Calculated properties

SevenNet-0 (machine-learned potential) run on BN in P-6m2, started as WC type (remark: doubtful: it includes the strain energy of another functional's geometry) finished: energy relative to the P-6m2 phase = 2674 meV atom⁻¹
MACE-MPA-0 (machine-learned potential) run on AlTi in R-3m finished: energy relative to the P-6m2 phase = 41.68 meV atom⁻¹
WC run on ZrTiN2 in P4/mmm (remark: doubtful: it includes the strain energy of another functional's geometry) finished: energy relative to the P-6m2 phase = -50.12 meV atom⁻¹
PW91 run on TaTi in R-3m (remark: doubtful: it includes the strain energy of another functional's geometry) finished: energy relative to the P-6m2 phase = -8.81 meV atom⁻¹
WC run on InSe in F-43m (remark: doubtful: it includes the strain energy of another functional's geometry) finished: energy relative to the P-6m2 phase = 259.6 meV atom⁻¹
PBE run on L10 NiFe in P4/mmm, started as Cmmm (remark: doubtful: it includes the strain energy of another functional's geometry) finished: energy relative to the P-6m2 phase = -75.34 meV atom⁻¹
r2SCAN run on HfS in P63mc finished: energy relative to the P-6m2 phase = 545.4 meV atom⁻¹
PBE run on ordered In0.5Ga0.5N in Pna21 finished: energy relative to the P-6m2 phase = -294.7 meV atom⁻¹